Formula & Symmetry & Case & Method & Surface energy [J/m2] \\
\hline
(201)-oriented orthorhombic B2 Nb1 Ni1 surface & Pnma & no spin & DFT (r2SCAN) & 3.05 \\
(100)-oriented B1 lanthanum nitride surface & - & - & r²SCAN+rVV10 & 0.78 \\
(110)-oriented cubic Ag1 P4 Sn3 surface & Pm-3m & - & DFT (PBEsol) & 0.71 \\
(111)-oriented β-magnesium hydride surface & Pa-3 & - & DFT (r2SCAN) & 0.50 \\
altaite (lead telluride) & - & (311)-oriented surface & r²SCAN+rVV10 & 0.44 \\
Ac3Cu2Ge4 & C2/m & (310) surface & DFT (r2SCAN) & 0.93 \\
(11-21)-oriented hexagonal Cd1 Cu1 La1 surface & P-62m & - & DFT (PBEsol) & 0.99 \\
(01-12)-oriented rhombohedral La4 O12 Ti3 surface & R-3 & - & DFT (r2SCAN) & 1.21 \\